Calculated properties

Within r2SCAN+rVV10//rev-vdW-DF2, CH3CHCH2 adsorbed on Ir(100) (remark: the same calculation in rev-vdW-DF2 missed its lab check) is found to have an adsorption energy, with more negative values meaning stronger binding of -1.95 eV and a formation energy relative to CH4(g) and H2(g) of 1.22 eV.